Computed values

ZnMoN2 (P63mc) (temperature: 300, grain: 20) was studied in DFT (r2SCAN), where its lattice thermal conductivity along the most conductive direction at 300 K (BTE, r2SCAN) equals 22.01 W/m-K, its κ_L (avg., isotopically pure, 300 K, r2SCAN-BTE) equals 20.27 W/m-K, its four-phonon (4ph) share of scattering among the phonons responsible for heat transport at 300 K from the Peierls–Boltzmann equation in r2SCAN equals 6.0 %, its thermal-conductivity-weighted median phonon mean free path at 300 K from r2SCAN BTE calculations equals 26.3 nm, its phononic thermal conductivity κ_ph parallel to the crystallographic a axis at 300 K from the BTE at the r2SCAN level equals 22.01 W/m-K and its lattice thermal cond. κ_latt ∥ b (T = 300 K, r2SCAN, Boltzmann eq.) equals 22.01 W/m-K.
orthorhombic Cu₂SiS₃ (Cmc2₁) was studied in DFT (r2SCAN), where its lattice thermal conductivity along the most conductive direction at 300 K (BTE, r2SCAN) equals 6.30 W/m-K.